First-principles data

r2SCAN-L predicts that Pb3Sn5Se8 in No. 8 (remark: doubtful: it includes the strain energy of another functional's geometry) has a mixing enthalpy with respect to Pnma SnSe and Pnma PbSe of 8.590 meV atom⁻¹.